{"formula": "SiO₂ with ATO topology at 230 K and 3.5 bar", "case": "Kr alone", "xc": "VASP (rev-vdW-DF2)", "guest diffusion barrier [RT]": 0.266, "log₁₀ of Henry's constant K_H in mmol/(g·bar)": 2.03}